{"compound": "Fe7Pd intermetallic", "space_group": "I4/mmm", "system": "in the unit cell of Fe7Ni", "method": "hybrid DFT (HSE06)", "density of states within about 0.2 eV of the Fermi energy [states/eV per atom]": 0.272, "spin polarization near the Fermi level [%]": -23.57, "largest atomic spin magnetic moment [Bohr magnetons]": 3.074}
{"compound": "LuNb2Al4 intermetallic", "space_group": "I4/mmm", "method": "HSEsol", "density of states within about 0.2 eV of the Fermi energy [states/eV per atom]": 0.305, "VRH shear modulus G [GPa]": 90.83, "Young's modulus (Voigt–Reuss–Hill average) [GPa]": 220.7, "elastic modulus C11 [GPa]": 223.9, "elastic modulus C12 [GPa]": 99.15, "elastic modulus C13 [GPa]": 64.33}
{"compound": "B2 CoGa", "space_group": "Pm-3m", "system": "+1.2% uniaxial strain along [001]", "method": "hybrid DFT (HSE06)", "density of states within about 0.2 eV of the Fermi energy [states/eV per atom]": 0.283, "⟨vF⟩ [10⁵ m/s]": 3.578}
{"compound": "LiMgPdPb intermetallic", "space_group": "F-43m", "method": "DFT (LDA)", "density of states within about 0.2 eV of the Fermi energy [states/eV per atom]": 0.268, "⟨vF⟩ [10⁵ m/s]": 9.619}